DFT results

Q: What does HSE06 on r2SCAN geometries give for an O atom (bonded to 2 In and 1 Zn; 3.77 Å from the defect) at an O vacancy (charge +2; the missing O was bonded to 3 In and 1 Ga; nearest metals Ga at 2.1 Å, In at 2.4 Å, In at 2.4 Å, In at 2.6 Å and In at 3.1 Å) in low-density non-crystalline InGaZnO$_{4}$ (mass density 5.53 g/cm³) (remark: such values missed their lab check; a learned potential made the glass)?
A: The ¹⁷O QCC (C_Q) is 4.71 MHz.